* cubic yttrium(III) oxide, N–N defect pair (N_O–N_O), charge -1, spin 1/2, about C2 symmetry, nucleus: Y with 5 O at 2.25 to 2.35 Å and 1 N at 2.35 Å, 2.35 Å from the atom with the most spin, mean of 2 alike: HSE06 (remark: this charge is never the stable one; the isotropic part lacks core polarization) smallest-magnitude principal component of A(⁸⁹Y) -22.9 MHz, intermediate-magnitude principal component of A(⁸⁹Y) -23.0 MHz, ⁸⁹Y principal hyperfine coupling constant (largest in magnitude) -38.2 MHz
* wurtzite aluminium nitride, Zn–Y defect pair (Zn_Al–Y_Al), charge +1, spin 1, about C1 symmetry, nucleus: Y with 5 N at 2.14 to 2.86 Å, part of the defect, 2.18 Å from the atom with the most spin: HSE06 (remark: the isotropic part lacks core polarization) smallest-magnitude principal component of A(⁸⁹Y) -5.58 MHz, intermediate-magnitude principal component of A(⁸⁹Y) -6.09 MHz, ⁸⁹Y principal hyperfine coupling constant (largest in magnitude) -22.6 MHz